[r²SCAN] rhombohedral In₃SnO₆ [R3̄, #148]: G = 52 GPa, Young's modulus = 139 GPa
[r²SCAN+rVV10 with HSE06 band edges] Fd-3m La2Zr2O7(110) on Fd-3m Ca2Nb2O7(110): band offset VBM(La₂Zr₂O₇) − VBM(Ca₂Nb₂O₇) = -1.51 eV, band offset CBM(La₂Zr₂O₇) − CBM(Ca₂Nb₂O₇) = 1.11 eV
[r²SCAN with HSE06 band edges] interface between CaNi and amorphous SiO₂ (remark: a learned potential made the glass; doubtful): hole injection barrier = 6.10 eV
[r²SCAN+rVV10] Fm-3m Co2MnSi(110) on Pn-3m SiC2N4(110): closest atomic contact across the interface = 1.93 angstrom, interfacial dipole energy = 0.635 eV